Simulation summary

| compound | symmetry | case | functional | remark | barrier to splitting adsorbed NH3 in r2SCAN [eV] | energy of NH3's fragments side by side in r2SCAN [eV] | transition-state energy for splitting NH3 in r2SCAN [eV] |
|---|---|---|---|---|---|---|---|
| Pr4Ni3Zn | No. 25 | (001) facet | r2SCAN | on the first side of (001), N next to Pr, H to Ni and Pr | 0.63 | -1.78 | -0.041 |
| Sc3Si2 | P4/mbm | (211) surface | r2SCAN | on (211), N next to Sc, H to Sc and Si | 0.52 | -2.20 | -0.879 |